DFT results

Task: estimate the RPBE result for diffusion of the pair of substitutional Mn and a vacancy on Al sites along the (112)[1-10] symmetric tilt grain boundary in θ-CuAl2 (remark: not checked against measurements; the defect's lowest form includes an antisite, and might come apart; a path might leave an antisite behind; a lower path may exist).
Answer: [1-10] migration barrier 1.27 eV, [11-1] migration barrier 1.27 eV, lowest activation energy for migration along the boundary minus that in the bulk 0.51 eV and migration barrier in the easiest direction minus the bulk's, plus the segregation energy -0.72 eV

Q: What does LDA give for zinc blende Al0.67Sc0.33N with Si on 8.33% of the cation sites and C on 8.33% of the anion sites (stress-free, one quasi-random Al28Sc16Si4C4N44 cell) (remark: not checked against measurements)?
A: The lattice parameter a is 4.494 Å.

Q: What does HSE06 give for near-interface Zn_Al in an a-Al₂O₃/a-In₃GaZn₂O₈ stack (0.7 Å into the amorphous Al2O3 from interface 2, at a site bonded to 5 O, Fermi level at the VBM of amorphous In3GaZn2O8, against hcp Zn and fcc Al) (remark: one site in one model; a hybrid's energy for a metal is a doubtful reference; not checked against measurements)?
A: The ΔEf, charge state 0 is 5.93 eV and the ΔEf, charge state -1 is 6.11 eV.

Q: What does r²SCAN give for polar orthorhombic (Pca21) HfO₂ with Y on 12.5% of the cation sites and compensating vacancies on 3.12% of the O sites (uniform cation-plane-crossing switching path through Pbcm (oxygen crosses), (111) film, ε_biax = +2%, one quasirandom Hf₂₈Y₄O₆₂ cell) (remark: not checked against measurements)?
A: The barrier height for polarization switching is 205.2 meV per formula unit, the energy difference between the reversed and initial states at fixed dopant positions is 20.3 meV per formula unit and the half the switched polarization along c is 73.8 μC cm⁻².

Task: estimate the PBEsol on HSE06 geometries result for an O vacancy paired with Al incorporated on the La sublattice in A-type lanthanum oxide (charge -1, spin 1/2, on the O site with 4 La at a mean 2.39 Å, about Cs symmetry, nucleus: La with 6 O at 2.38 to 2.84 Å, with the most spin, mean of 2 alike).
Answer: N↑ − N↓ in the atom's Voronoi cell 0.157 electrons

Task: estimate the r²SCAN result for interstitial Zn near the a-Al₂O₃/a-InGa₃Zn₂O₈ interface (0.7 Å into the amorphous InGa3Zn2O8 from interface 2, bonded to 4 O at charge +2, Fermi level at the VBM of amorphous InGa3Zn2O8, against hcp Zn) (remark: one site in one model; includes a wider rearrangement of the stack; not checked against measurements).
Answer: ΔEf, charge state +2 -3.40 eV

Task: estimate the r2SCAN on r2SCAN+rVV10 geometries result for a free-standing (001) film of 6 cation layers cut from polar orthorhombic (Pca21) Hf0.5Zr0.5O2 (polar axis c, Hf and Zr in alternate planes, with 1 × (F⁻ added on the positive face and O replaced by F on the negative face) per 26 Å² cell) (remark: not checked against measurements; rough, as the bare film leaves this phase).
Answer: reaction energy ΔEr of the bare film with HF, releasing H₂O, per pair of charges placed on the faces (negative if exothermic) -1.372 eV

Task: estimate the r²SCAN result for wurtzite-structure CdSe (P6₃mc) with an Br concentration of 1.1×10²¹ cm⁻³, i.e. 6.25% of the Se replaced (periodic doping, neutral charge state, lattice vectors held at pristine r2SCAN+rVV10 values, SOC off) (remark: not checked against measurements).
Answer: number of free electrons donated by each dopant atom 1

Task: estimate the GGA-PBEsol result for the band of the antisymmetric deformation of CH3 bonded to Si (6 modes per cell) at the reacting site after the step O-H* + SiMe3(NMe2) → O-SiMe3* + HNMe2 on Si(111), with one OH on each top Si atom (1.2 nm² cell) (remark: an idealized termination; the product may have lower forms).
Answer: intensity-weighted band centre (harmonic) 1398 cm⁻¹

Q: What does r²SCAN give for an O atom (bonded to 4 In; 3.09 Å from the defect) at an O vacancy holding one H (charge +1; as H on metal; the missing O was bonded to 3 In; nearest metals In at 2.1 Å, In at 2.3 Å, In at 2.5 Å, Zn at 3.4 Å and In at 3.5 Å) in amorphous phase of In-Ga-Zn-O with 5:1:6 cation stoichiometry (remark: not checked against measurements; a learned potential made the glass; without the cell's charged background, about 0.2 eV higher per unit of positive charge; with the core hole its sign may differ)?
A: The O 1s binding energy shift without final-state effects, relative to the O average in the defect-free film is -0.04 eV and the initial-state chemical shift of the O 1s XPS binding energy from the same atom's defect-free value is 0.09 eV.

Q: What does HSE06 give for Ga incorporated on the Ge sublattice paired with Al incorporated on the Ge sublattice in tetragonal germanium dioxide (charge -1, spin 1/2, about Cs symmetry, nucleus: O with 2 Ge at 1.86 to 1.87 Å and 1 Al at 1.88 Å, 2.67 Å from the atom with the most spin, mean of 2 alike)?
A: The l = 1 component of the spin population in the atom's PAW sphere is 0.020 electrons.

Q: What does r2SCAN ΔSCF on r2SCAN+rVV10 geometries give for a surface Al atom (bonded to 4 O, and to P of the adsorbate; 1.2 Å below the adsorbate-free surface's top heavy atom) beside intact adsorbed PH3 on bare a-Al₂O₃ surface (θ = 0.90 nm⁻²) (remark: its lab check passed, but had no case like this; one small patch, and a learned potential made the glass; its calibration, in a metal, may not carry over)?
A: The Al 2p3/2 binding energy (referenced to the vacuum level of the adsorbate-free surface, calibrated to one measured line) is 80.22 eV.